LAK with a full core hole on r2SCAN geometries gives an O atom (neighbours Zn at 1.92 Å (which has 4 O), Zn at 1.95 Å (4 O), Zn at 1.96 Å (4 O), In at 2.13 Å (5 O)) in amorphous phase of In-Ga-Zn-O with 2:1:2 cation stoichiometry (pristine structure from quench run 5, 1 eV line broadening, absolute energy scale set by the measured peak of ZnO) (remark: such values missed their lab check; a learned potential made the glass) an onset energy of the oxygen K-edge NEXAFS spectrum at the 0.25 Mb level of 532.17 eV, an E_centroid (O K-edge XAS, 528–548 eV) of 538.96 eV, an O K-edge XANES peak energy (peak 1 of 4) of 533.9 eV, an energy of the 2nd of 4 maxima in the oxygen K-edge X-ray absorption spectrum of 537.0 eV, an E_peak (O K-edge absorption, peak 3 of 4) of 539.2 eV and an O K-edge XANES peak energy (peak 4 of 4) of 544.1 eV. r2SCAN with half a core hole predicts that an O atom (neighbours Zn at 1.96 Å (which has 4 O), Zn at 1.97 Å (3 O), Zn at 2.05 Å (4 O), Zn at 2.09 Å (4 O); 2.95 Å from the defect) at an O vacancy (charge 0; the missing O was bonded to 2 Ga and 1 Zn; nearest metals Ga at 1.6 Å, Ga at 1.8 Å, Zn at 2.5 Å, Zn at 3.0 Å and Zn at 3.4 Å) in Ga-Zn-O in the amorphous phase (Ga:Zn at. ratio 1:5) (broadening of 1 eV, energy axis shifted so the ZnO peak matches experiment) (remark: such values missed their lab check; a learned potential made the glass) has an onset energy of the oxygen K-edge NEXAFS spectrum at the 0.25 Mb level of 531.41 eV, an E_centroid (O K-edge XAS, 528–548 eV) of 538.90 eV, an O K-edge XANES peak energy (peak 1 of 2) of 533.6 eV and an energy of the 2nd of 2 maxima in the oxygen K-edge X-ray absorption spectrum of 543.9 eV. LAK with a full core hole on r2SCAN geometries gives an O atom (neighbours Zn at 1.86 Å (which has 4 O), Zn at 2.01 Å (5 O), In at 2.12 Å (5 O), In at 2.27 Å (5 O); 2.72 Å from the defect) at an O vacancy (charge 0; the missing O was bonded to 2 In and 2 Zn; nearest metals In at 1.6 Å, Zn at 1.9 Å, In at 2.2 Å, Zn at 2.7 Å and In at 3.8 Å) in In-Zn-O in the amorphous phase (In:Zn at. ratio 5:1) (broadening of 1 eV, energy axis shifted so the ZnO peak matches experiment) (remark: such values missed their lab check; a learned potential made the glass; it may ionize in a larger cell) an onset energy of the oxygen K-edge NEXAFS spectrum at the 0.25 Mb level of 531.75 eV, an E_centroid (O K-edge XAS, 528–548 eV) of 538.63 eV, an O K-edge XANES peak energy (peak 1 of 2) of 534.3 eV and an energy of the 2nd of 2 maxima in the oxygen K-edge X-ray absorption spectrum of 538.8 eV. r2SCAN with a full core hole predicts that an O atom (neighbours Ga at 1.82 Å (which has 4 O), Ga at 1.98 Å (5 O), In at 2.22 Å (5 O)) in amorphous phase of In-Ga-Zn-O with 1:4:1 cation stoichiometry (pristine structure from quench run 7, 1 eV line broadening, absolute energy scale set by the measured peak of ZnO) (remark: such values missed their lab check; a learned potential made the glass) has an onset energy of the oxygen K-edge NEXAFS spectrum at the 0.25 Mb level of 532.01 eV, an E_centroid (O K-edge XAS, 528–548 eV) of 538.67 eV, an O K-edge XANES peak energy (peak 1 of 3) of 533.6 eV, an energy of the 2nd of 3 maxima in the oxygen K-edge X-ray absorption spectrum of 538.5 eV and an E_peak (O K-edge absorption, peak 3 of 3) of 545.2 eV. LAK with a full core hole on r2SCAN geometries predicts that an O atom (neighbours Ga at 1.85 Å (which has 4 O), Ga at 1.96 Å (4 O), Zn at 2.01 Å (4 O), Ga at 2.25 Å (5 O); 3.12 Å from the defect) at an O vacancy (charge +2; the missing O was bonded to 1 Ga and 2 Zn; nearest metals Ga at 2.3 Å, Zn at 2.9 Å, Ga at 2.9 Å, Zn at 2.9 Å and Ga at 3.3 Å) in amorphous Ga-Zn oxide (Ga:Zn = 5:1) (1 eV broadening, energy scale calibrated to ZnO's measured peak) (remark: such values missed their lab check; a learned potential made the glass) has an onset energy of the oxygen K-edge NEXAFS spectrum at the 0.25 Mb level of 532.68 eV, an E_centroid (O K-edge XAS, 528–548 eV) of 538.88 eV, an O K-edge XANES peak energy (peak 1 of 4) of 534.8 eV, an energy of the 2nd of 4 maxima in the oxygen K-edge X-ray absorption spectrum of 538.5 eV, an E_peak (O K-edge absorption, peak 3 of 4) of 541.3 eV and an O K-edge XANES peak energy (peak 4 of 4) of 544.5 eV. LAK with a full core hole on r2SCAN geometries predicts that the mean spectrum of 8 random O atoms in In-Zn-O in the amorphous phase (In:Zn at. ratio 1:5) (pristine structure from quench run 6, 1 eV line broadening, absolute energy scale set by the measured peak of ZnO) (remark: such values missed their lab check; a learned potential made the glass) has an onset energy of the oxygen K-edge NEXAFS spectrum at the 0.25 Mb level of 531.49 eV, an E_centroid (O K-edge XAS, 528–548 eV) of 538.55 eV, an O K-edge XANES peak energy (peak 1 of 2) of 533.9 eV and an energy of the 2nd of 2 maxima in the oxygen K-edge X-ray absorption spectrum of 538.0 eV. LAK with a full core hole on r2SCAN geometries predicts that an O atom (neighbours Ga at 1.87 Å (which has 4 O), In at 2.11 Å (5 O), In at 2.19 Å (6 O); 2.53 Å from the defect) at an O vacancy (charge +2; the missing O was bonded to 3 Ga; nearest metals Ga at 1.9 Å, Ga at 2.2 Å, Ga at 2.6 Å, In at 2.8 Å and Ga at 3.1 Å) in In-Ga-O in the amorphous phase (In:Ga at. ratio 1:2) (broadening of 1 eV, energy axis shifted so the ZnO peak matches experiment) (remark: such values missed their lab check; a learned potential made the glass; includes a lasting rearrangement of the glass) has an onset energy of the oxygen K-edge NEXAFS spectrum at the 0.25 Mb level of 531.92 eV, an E_centroid (O K-edge XAS, 528–548 eV) of 538.03 eV, an O K-edge XANES peak energy (peak 1 of 4) of 533.0 eV, an energy of the 2nd of 4 maxima in the oxygen K-edge X-ray absorption spectrum of 534.5 eV, an E_peak (O K-edge absorption, peak 3 of 4) of 536.1 eV and an O K-edge XANES peak energy (peak 4 of 4) of 544.7 eV. r2SCAN with a full core hole predicts that an O atom (of a hydroxyl; neighbours Zn at 2.09 Å (which has 4 O), In at 2.28 Å (6 O), In at 2.52 Å (6 O); H at 0.977 Å; 0.98 Å from the defect) at interstitial H (charge +1; as a hydroxyl; nearest metals Zn at 2.4 Å, Zn at 2.6 Å, In at 2.7 Å, Ga at 3.0 Å and In at 3.0 Å) in amorphous InGaZnO4 (cooled at 270 K/ps) (1 eV broadening, energy scale calibrated to ZnO's measured peak) (remark: such values missed their lab check; a learned potential made the glass; includes a lasting rearrangement of the glass) has an onset energy of the oxygen K-edge NEXAFS spectrum at the 0.25 Mb level of 532.71 eV, an E_centroid (O K-edge XAS, 528–548 eV) of 538.98 eV, an O K-edge XANES peak energy (peak 1 of 3) of 535.9 eV, an energy of the 2nd of 3 maxima in the oxygen K-edge X-ray absorption spectrum of 539.0 eV and an E_peak (O K-edge absorption, peak 3 of 3) of 544.8 eV. r2SCAN with a full core hole gives an O atom (neighbours Ga at 1.93 Å (which has 4 O), Ga at 1.93 Å (4 O), Zn at 1.99 Å (4 O), Zn at 2.20 Å (4 O); 2.36 Å from the defect) at an O vacancy (charge +2; the missing O was bonded to 1 In, 2 Ga and 1 Zn; nearest metals In at 2.2 Å, Ga at 2.3 Å, Ga at 2.3 Å, Zn at 2.4 Å and Ga at 3.2 Å) in amorphous phase of In-Ga-Zn-O with 1:2:1 cation stoichiometry (broadening of 1 eV, energy axis shifted so the ZnO peak matches experiment) (remark: such values missed their lab check; a learned potential made the glass; includes a lasting rearrangement of the glass) an onset energy of the oxygen K-edge NEXAFS spectrum at the 0.25 Mb level of 533.23 eV, an E_centroid (O K-edge XAS, 528–548 eV) of 538.35 eV, an O K-edge XANES peak energy (peak 1 of 2) of 535.2 eV and an energy of the 2nd of 2 maxima in the oxygen K-edge X-ray absorption spectrum of 546.6 eV. r2SCAN with a full core hole gives an O atom (neighbours Ga at 1.81 Å (which has 4 O), Zn at 1.98 Å (5 O), In at 2.09 Å (5 O); 2.96 Å from the defect) at an O vacancy (charge +2; the missing O was bonded to 3 In and 1 Ga; nearest metals Ga at 2.1 Å, In at 2.3 Å, In at 2.4 Å, In at 2.8 Å and Zn at 2.9 Å) in amorphous In-Ga-Zn oxide (In:Ga:Zn = 3:2:1) (1 eV broadening, energy scale calibrated to ZnO's measured peak) (remark: such values missed their lab check; a learned potential made the glass; includes a lasting rearrangement of the glass) an onset energy of the oxygen K-edge NEXAFS spectrum at the 0.25 Mb level of 531.86 eV, an E_centroid (O K-edge XAS, 528–548 eV) of 538.71 eV, an O K-edge XANES peak energy (peak 1 of 3) of 534.7 eV, an energy of the 2nd of 3 maxima in the oxygen K-edge X-ray absorption spectrum of 538.6 eV and an E_peak (O K-edge absorption, peak 3 of 3) of 545.9 eV. r2SCAN with half a core hole gives an O atom (neighbours Zn at 1.95 Å (which has 4 O), Zn at 2.02 Å (5 O), In at 2.18 Å (5 O), In at 2.44 Å (6 O)) in In-Zn-O in the amorphous phase (In:Zn at. ratio 2:1) (pristine structure from quench run 8, 1 eV line broadening, absolute energy scale set by the measured peak of ZnO) (remark: such values missed their lab check; a learned potential made the glass) an onset energy of the oxygen K-edge NEXAFS spectrum at the 0.25 Mb level of 531.40 eV, an E_centroid (O K-edge XAS, 528–548 eV) of 538.41 eV, an O K-edge XANES peak energy (peak 1 of 2) of 533.4 eV and an energy of the 2nd of 2 maxima in the oxygen K-edge X-ray absorption spectrum of 538.6 eV. r2SCAN with a full core hole gives an O atom (neighbours Ga at 1.88 Å (which has 5 O), In at 2.03 Å (4 O), In at 2.28 Å (6 O), In at 2.31 Å (6 O); 3.87 Å from the defect) at an O vacancy (charge +2; the missing O was bonded to 2 In and 1 Ga; nearest metals Ga at 2.0 Å, In at 2.0 Å, In at 2.5 Å, In at 3.4 Å and In at 3.4 Å) in In-Ga-O in the amorphous phase (In:Ga at. ratio 2:1) (broadening of 1 eV, energy axis shifted so the ZnO peak matches experiment) (remark: such values missed their lab check; a learned potential made the glass) an onset energy of the oxygen K-edge NEXAFS spectrum at the 0.25 Mb level of 531.62 eV, an E_centroid (O K-edge XAS, 528–548 eV) of 538.62 eV, an O K-edge XANES peak energy (peak 1 of 4) of 534.2 eV, an energy of the 2nd of 4 maxima in the oxygen K-edge X-ray absorption spectrum of 535.7 eV, an E_peak (O K-edge absorption, peak 3 of 4) of 538.2 eV and an O K-edge XANES peak energy (peak 4 of 4) of 541.8 eV. r2SCAN with a full core hole predicts that an O atom (neighbours Zn at 1.94 Å (which has 4 O), Zn at 1.99 Å (4 O), Zn at 2.06 Å (4 O), Zn at 2.07 Å (4 O); 3.94 Å from the defect) at an O vacancy (charge 0; the missing O was bonded to 4 Zn; nearest metals Zn at 1.2 Å, Zn at 1.5 Å, Zn at 2.6 Å, Zn at 3.0 Å and Zn at 3.0 Å) in In-Zn-O in the amorphous phase (In:Zn at. ratio 1:3) (broadening of 1 eV, energy axis shifted so the ZnO peak matches experiment) (remark: such values missed their lab check; a learned potential made the glass; it may ionize in a larger cell; includes a lasting rearrangement of the glass) has an onset energy of the oxygen K-edge NEXAFS spectrum at the 0.25 Mb level of 531.80 eV, an E_centroid (O K-edge XAS, 528–548 eV) of 538.54 eV, an O K-edge XANES peak energy (peak 1 of 3) of 536.7 eV, an energy of the 2nd of 3 maxima in the oxygen K-edge X-ray absorption spectrum of 539.0 eV and an E_peak (O K-edge absorption, peak 3 of 3) of 546.2 eV. r2SCAN with half a core hole predicts that an O atom (neighbours In at 2.13 Å (which has 5 O), In at 2.14 Å (6 O), In at 2.26 Å (5 O)) in non-crystalline In2O3 (pristine structure from quench run 5, 1 eV line broadening, absolute energy scale set by the measured peak of ZnO) (remark: such values missed their lab check; a learned potential made the glass) has an onset energy of the oxygen K-edge NEXAFS spectrum at the 0.25 Mb level of 530.69 eV, an E_centroid (O K-edge XAS, 528–548 eV) of 538.25 eV, an O K-edge XANES peak energy (peak 1 of 4) of 533.1 eV, an energy of the 2nd of 4 maxima in the oxygen K-edge X-ray absorption spectrum of 538.3 eV, an E_peak (O K-edge absorption, peak 3 of 4) of 540.2 eV and an O K-edge XANES peak energy (peak 4 of 4) of 545.3 eV. LAK with a full core hole on r2SCAN geometries gives an O atom (neighbours Zn at 1.86 Å (which has 5 O), Ga at 1.88 Å (5 O), Zn at 1.94 Å (5 O)) in amorphous Ga-Zn oxide (Ga:Zn = 1:1) (defect-free, quenched sample 8, 1 eV broadening, energy scale calibrated to ZnO's measured peak) (remark: such values missed their lab check; a learned potential made the glass) an onset energy of the oxygen K-edge NEXAFS spectrum at the 0.25 Mb level of 532.07 eV, an E_centroid (O K-edge XAS, 528–548 eV) of 538.81 eV, an O K-edge XANES peak energy (peak 1 of 2) of 534.9 eV and an energy of the 2nd of 2 maxima in the oxygen K-edge X-ray absorption spectrum of 546.5 eV. r2SCAN with a full core hole predicts that an O atom (neighbours Ga at 1.86 Å (which has 5 O), In at 2.15 Å (6 O), In at 2.15 Å (6 O), In at 2.27 Å (6 O)) in In-Ga-O in the amorphous phase (In:Ga at. ratio 3:1) (pristine structure from quench run 6, 1 eV line broadening, absolute energy scale set by the measured peak of ZnO) (remark: such values missed their lab check; a learned potential made the glass) has an onset energy of the oxygen K-edge NEXAFS spectrum at the 0.25 Mb level of 532.22 eV, an E_centroid (O K-edge XAS, 528–548 eV) of 538.87 eV, an O K-edge XANES peak energy (peak 1 of 2) of 534.2 eV and an energy of the 2nd of 2 maxima in the oxygen K-edge X-ray absorption spectrum of 540.5 eV.